* MoTaSe2Te2 (P3m1, #156), biaxially strained by +1.6% in the (0001) plane: rVV10 lowest zone-centre optic mode frequency (negative when imaginary) 18.34 cm^-1